Formula	Space group	Method	Result
Sr2Cu(BO3)2	P21/c	r²SCAN	electron occupation of the 3d subshell per copper atom 9.2; occupied Cu 3d band center relative to the valence band maximum -2.47 eV; electron occupation of the 2p subshell per boron atom 1.0; occupied B 2p band center relative to the valence band maximum -5.12 eV; electron occupation of the 2p subshell per oxygen atom 5.1; occupied O 2p band center relative to the valence band maximum -3.48 eV
Ga3Nb2Pd	P63/mmc, no. 194	r²SCAN	electron occupation of the 4p subshell per gallium atom 2.3; occupied Ga 4p band center relative to the Fermi level -4.03 eV